First-principles data

Q: What does DFT-r2SCAN give for the (100) surface plane of tetragonal Al<sub>3</sub>ZnBa in I-4m2 (6.7 Å film)?
A: The N(E) within ~0.2 eV of E<sub>F</sub> is 0.624 states/eV per atom.

Task: estimate the DFT-PBEsol result for a (100) film of Fe3Ir (about 8 Å thick ({0001} on the underlying hexagonal axes)) (remark: doubtful).
Answer: N(E) within ~0.2 eV of E<sub>F</sub> 1.141 states/eV per atom, DOS spin polarization near E<sub>F</sub> -19.19 % and largest atomic spin magnetic moment 2.280 Bohr magnetons

Q: What does DFT (LDA) give for the (100) surface plane of CrB-type ScSi in Cmcm (4.0 Å film)?
A: The N(E) within ~0.2 eV of E<sub>F</sub> is 0.741 states/eV per atom.

Task: estimate the DFT-PBEsol result for the (101) surface plane of tetragonal ZnRh<sub>2</sub>Mg<sub>2</sub> in P4/mbm (13.2 Å film) (remark: doubtful).
Answer: N(E) within ~0.2 eV of E<sub>F</sub> 0.531 states/eV per atom

Task: estimate the r²SCAN+SOC result for the (10-11) surface plane of trigonal Zr<sub>3</sub>Hf<sub>2</sub>N<sub>4</sub> in P-3m1 (10.9 Å film).
Answer: N(E) within ~0.2 eV of E<sub>F</sub> 0.407 states/eV per atom

Task: estimate the DFT-HSE06 result for a (101)-oriented film of AuMgBa (about 12 Å thick (on the ordered crystal's own axes), with Si for the outermost Au).
Answer: N(E) within ~0.2 eV of E<sub>F</sub> 0.544 states/eV per atom

Task: estimate the SOGGA result for the (001) surface of SrMg2Rh in Cmcm (12.0 Å film).
Answer: N(E) within ~0.2 eV of E<sub>F</sub> 0.448 states/eV per atom

Q: What does vdW-DF give for a (001)-oriented film of Cu<sub>4</sub>Pt<sub>2</sub>La<sub>3</sub> (about 8 Å thick ({10-11} on the underlying hexagonal axes), with Ni for the outermost Cu)?
A: The N(E) within ~0.2 eV of E<sub>F</sub> is 0.423 states/eV per atom.

Q: What does DFT-HSE06 give for triclinic In<sub>4</sub>Ag<sub>5</sub> in P-1?
A: The N(E) within ~0.2 eV of E<sub>F</sub> is 0.281 states/eV per atom.

Q: What does MS-B86bl give for rhombohedral BiCa<sub>2</sub>Sb in R3m?
A: The N(E) within ~0.2 eV of E<sub>F</sub> is 0.137 states/eV per atom.

Q: What does r²SCAN+rVV10 give for Zr3SnN in Cmcm?
A: The N(E) within ~0.2 eV of E<sub>F</sub> is 0.414 states/eV per atom.

Q: What does DFT-HSE06 give for the (100) surface plane of tetragonal Ga<sub>2</sub>Rh<sub>2</sub>Y in P4/nmm (8.4 Å film)?
A: The N(E) within ~0.2 eV of E<sub>F</sub> is 0.356 states/eV per atom.

Task: estimate the DFT-HSE06 result for Heusler SnPd<sub>2</sub>Sc.
Answer: N(E) within ~0.2 eV of E<sub>F</sub> 0.358 states/eV per atom and Fermi-surface average of v<sub>F</sub> 6.653 10⁵ m/s

Q: What does DFT-r2SCAN give for the (10-11) surface plane of rhombohedral CoIr in R-3m (4.5 Å film)?
A: The N(E) within ~0.2 eV of E<sub>F</sub> is 0.931 states/eV per atom, the DOS spin polarization near E<sub>F</sub> is -11.07 % and the largest atomic spin magnetic moment is 2.112 Bohr magnetons.

Q: What does DFT-HSE06 give for a (111) film of Hf2Co6B (about 9 Å thick (on the ordered crystal's own axes), with Ir for the outermost Co)?
A: The N(E) within ~0.2 eV of E<sub>F</sub> is 0.382 states/eV per atom, the DOS spin polarization near E<sub>F</sub> is -19.43 % and the largest atomic spin magnetic moment is 1.484 Bohr magnetons.

Task: estimate the vdW-DF2 result for the (110) surface of CoPdNi2 in P4/mmm (7.3 Å film).
Answer: N(E) within ~0.2 eV of E<sub>F</sub> 1.382 states/eV per atom, DOS spin polarization near E<sub>F</sub> -71.21 % and largest atomic spin magnetic moment 1.863 Bohr magnetons